Computed values

[mTASK] filled skutterudite ThFe4P12, neutral vacant phosphorus site (Vac_P), 34-atom cell: total magnetization of the cell = 1 Bohr magnetons, highest spin moment of any atom = 0.414 Bohr magnetons
[PBEsol+SOC] H1 La1 O1 [F-43m, No. 216], phosphorus-on-oxygen substitution (P_O), 1 in 8: total magnetization of the cell = 0.996 Bohr magnetons, highest spin moment of any atom = 0.256 Bohr magnetons, max. abs. orbital moment on a single atom = 0.005 Bohr magnetons